First-principles data

| Crystal | System | Method | Remark | Length of the O–Ti bond [angstrom] | H-bond distance as acceptor, measured to the H on the donor O [angstrom] |
|---|---|---|---|---|---|
| hydroxylated (001) face of anatase-phase TiO₂ bearing 4.7 terminal OH groups per square nanometer | surface O atom (bonded to Ti; accepting an H bond from O; 0.4 Å below the adsorbate-free surface's top heavy atom) beside reacted Ti(NMe2)4 (turned into C8H25N4Ti (with H from the slab, on O)), adsorption density 0.78 nm⁻² | r2SCAN+rVV10 | the real surface's full reconstruction is left out; other products may be lower | 1.69 | 1.39 |